Computed values

When polar orthorhombic (Pca21) ZrO2 with Ce on 6.25% of the cation sites ((001) film at +1% biaxial strain, one quasi-random Zr30Ce2O64 cell, uniform polarization reversal with the polar and spacer layers swapping roles) is calculated with r²SCAN+rVV10 (remark: this method missed its lab check; real films switch at far lower fields), the intrinsic coercive field from the maximum slope of the switching path, forward is 8.4 MV/cm and the Ec,int from the path's maximum slope, backward direction is 8.3 MV/cm.